Simulation summary

1. WCoP2 (P63/mmc): DFT (r2SCAN) highest phonon energy 54 meV